{"formula": "Ni2CuAl", "sg": "I4/mmm", "case": "(100) surface, 5.6 Å film", "xc": "GGA-PBEsol", "density of electronic states g(E) within roughly 0.2 eV on either side of the Fermi level [states/eV per atom]": 0.455}
{"formula": "In4Al7GeP12", "sg": "P1", "case": "middle pair", "xc": "HSE", "shortest Ge–Ge distance [Å]": 5.547}
{"formula": "GaAlAsSb", "sg": "R3m", "case": "(11-20) surface, 8.4 Å film", "xc": "HSE", "theoretical VBM–CBM gap [eV]": 1.4}
{"formula": "Ba2Pb2HfZr3O12", "sg": "P-4m2", "xc": "DSH", "theoretical VBM–CBM gap [eV]": 5.1}